DFT results

With ωB97X-D3(BJ), we obtain for the transition state of the gas-phase oxidative addition Rh(MeCp) + CH3OH → RhH(CH3O)(MeCp) (singlet path) a breaking oxygen–hydrogen bond distance of 1.30 Å, a Mayer bond order of the scissile oxygen–hydrogen bond of 0.41, a r(Rh–O) for the bond being formed of 2.10 Å, a MBO of the forming Rh–O bond of 0.38, a r(Rh–H) for the bond being formed of 1.63 Å and a MBO of the forming Rh–H bond of 0.56.